Simulation summary

migration of interstitial F along the Σ3 (112) symmetric tilt grain boundary about [1-10] in CsCl-structured RuAl | r²SCAN (remark: not checked against measurements) | segregation energy relative to the same defect in bulk RuAl (negative = favourable): -1.39 eV